First-principles data

Q: What does r²SCAN give for LaAl (space group Pm-3m)?
A: The ρ<sub>calc</sub> is 4.97 g/cm^3, the cohesive energy per atom is 4.14 eV per atom and the density of states at the Fermi level is 0.275 per eV per atom.
In the lab, LaAl (Cmcm) shows a density of 5.145 g/cm³ (X-ray density).

Q: What does r2SCAN, from the optical spectrum give for Pt<sub>3</sub>Ga<sub>2</sub>Al<sub>4</sub> (space group P-3m1, no. 164)?
A: The plasma frequency of the Drude term is 7.74 eV.

Q: What does r²SCAN give for ThBi (space group Fm-3m)?
A: The average volume per atom is 34.2 Å³ per atom.

Q: What does HSE give for rhombohedral KIO3 (space group R3m)?
A: The formation energy per atom is -0.85 eV per atom.
In the lab, KIO3 (P1) shows a formation enthalpy of -508.4 kJ/mol (298 K).